Task: estimate the r2SCAN+SOC result for a substitutional Ca impurity at the Ti site in Ti2Ag intermetallic (No. 139) (1/18 substitution) (remark: doubtful: it includes the strain energy of another functional's geometry).
Answer: energy of substitution 1.6 eV

Task: estimate the DFT (PBEsol) result for Sn2Pb19S15Se6 (No. 1) (near configuration) (remark: doubtful: the reference from which the result counts may be unsound).
Answer: E_int of the pair (< 0 for attraction) -0.025 eV

Task: estimate the DFT (r2SCAN) result for a substitutional Cu impurity at the Ni site in terbium nickel arsenide Tb2NiAs2 (No. 194) (1/6 substitution).
Answer: energy of substitution 0.3 eV

Task: estimate the PBEsol+SOC result for a substitutional Fe impurity at the Al site in tungsten aluminum oxide WAlO4 (No. 12) (1/8 substitution).
Answer: total spin magnetic moment of the cell 1.008 μB, largest local magnetic moment (spin contribution) 1.009 μB and largest orbital moment magnitude on any atom 0.127 μB

Task: estimate the HISS result for the (100) surface plane of titanium tantalum nitride Ti4TaN4 (No. 87) (d_slab = 6.6 Å).
Answer: density of states N(E) averaged over approximately E_F ± 0.2 eV 0.330 states/eV per atom

Task: estimate the EAM (force field) result for NiPt5Al2 intermetallic (No. 139).
Answer: volume per atom 14 Å^3/atom

Q: What does DD-r2SCANH give for a neutral H vacancy defect in sodium magnesium iridium hydride NaMgIrH6 (No. 216) (36-atom supercell) (remark: doubtful)?
A: The theoretical largest gap near E_F is 2.034 eV.

Q: What does HSEsol give for a neutral Sn vacancy defect (site 2 of 3) in Sr2PdNi3Sn4 intermetallic (No. 115) (30-atom supercell)?
A: The density of states N(E) averaged over approximately E_F ± 0.4 eV is 0.515 states/eV per atom.